First-principles data

MS2 gives Ge6STe5 in P1, triclinic a calculated smallest direct gap of 0.579 eV.

PBE+D3(BJ) predicts that Bi4O3Se3 in C2, monoclinic has a calculated smallest direct gap of 0.795 eV.

HSE06@PBE gives ZrSnSr2O6 in Pmm2, orthorhombic (under 12 GPa pressure) a calculated smallest direct gap of 5.490 eV.

HSE06@PBE gives an atomically thin sheet of indium monotelluride (InTe) a calculated smallest direct gap of 2.387 eV.

r2SCAN predicts that KLaHf2O6 in Fm-3m has a calculated smallest direct gap of 3.232 eV.

rSCAN predicts that Zn2Mg5S7 in Immm, orthorhombic has a calculated smallest direct gap of 1.724 eV.

PBE0 predicts that macedonite (lead titanate) has a calculated smallest direct gap of 4.423 eV.

LDA predicts that ScAl2N3 in P3m1 has a calculated smallest direct gap of 3.006 eV.